| formula | space group | case | functional | result |
|---|---|---|---|---|
| Y$_{3}$CSb | Cmmm | - | DFT-r2SCAN | V$_{zz}$ at the C nucleus -0.48 ×10²¹ V/m²; (V$_{xx}$ − V$_{yy}$)/V$_{zz}$ at the C site 0.04; V$_{zz}$ at the Sb nucleus 3.27 ×10²¹ V/m²; (V$_{xx}$ − V$_{yy}$)/V$_{zz}$ at the Sb site 0.01; magnitude of the Sb quadrupole coupling constant 43.0 MHz; maximum antimony nuclear quadrupole resonance (NQR) frequency 12.9 MHz |
| Sc$_{5}$Au$_{4}$Sn | P4/mmm | - | DFT-r2SCAN | optical dielectric constant (real part, 633 nm) -2.8; imaginary part of the relative permittivity at 633 nm 11 |
| CuMn$_{5}$O$_{12}$ | C2/m | - | r²SCAN+U+rVV10 | magnetization 0.87 T |
| Ca$_{3}$Cu$_{3}$Zn | Cmcm | - | DFT-r2SCAN | imaginary dielectric function ε$_{2}$ (interband only) at 0.5 eV 122; imaginary dielectric function ε$_{2}$ (interband only) at 0.75 eV 61; imaginary dielectric function ε$_{2}$ (interband only) at 1 eV 42; imaginary dielectric function ε$_{2}$ (interband only) at 1.25 eV 25; imaginary dielectric function ε$_{2}$ (interband only) at 1.5 eV 16; imaginary dielectric function ε$_{2}$ (interband only) at 2 eV 8.3 |
| Ag$_{2}$MnSiS$_{4}$ | I-42m | - | DFT-r2SCAN | formation energy relative to the convex hull 10 meV per atom; cohesive energy 3.81 eV per atom; ρ$_{calc}$ 4.14 g cm⁻³ |
| Ba$_{2}$SbBr | C2/c | Mössbauer hyperfine parameters of 121Sb | r²SCAN+rVV10 | average isomer shift relative to InSb 1.10 mm/s |
| Mg$_{2}$Ag$_{7}$ZnSb$_{2}$ | Cmmm | - | DFT-r2SCAN | magnitude of the Zn quadrupole coupling constant 2.25 MHz; maximum zinc nuclear quadrupole resonance (NQR) frequency 0.656 MHz; V$_{zz}$ at the Sb nucleus 20.1 ×10²¹ V/m²; (V$_{xx}$ − V$_{yy}$)/V$_{zz}$ at the Sb site 0.35; magnitude of the Sb quadrupole coupling constant 264 MHz; maximum antimony nuclear quadrupole resonance (NQR) frequency 77.3 MHz |
| Mg2CuAu4 | I4/mmm | - | DFT-r2SCAN | V$_{zz}$ at the Mg nucleus 1.54 ×10²¹ V/m²; (V$_{xx}$ − V$_{yy}$)/V$_{zz}$ at the Mg site 0.01; magnitude of the Mg quadrupole coupling constant 7.43 MHz; maximum magnesium nuclear quadrupole resonance (NQR) frequency 2.23 MHz; V$_{zz}$ at the Cu nucleus -2.28 ×10²¹ V/m²; (V$_{xx}$ − V$_{yy}$)/V$_{zz}$ at the Cu site 0.00 |